Pd2CrSe2 (#72) by DFT-r2SCAN → ρλ product along the least favorable axis 62.1 ×10⁻¹⁶ Ω m²
KCaAsO4 (#63) by r²SCAN+SOC → spin splitting of the valence band 0.00 meV, spin-splitting coefficient αVB 0.00 eV Å, spin splitting of the conduction band 0.00 meV, conduction-band spin-splitting constant α 0.00 eV Å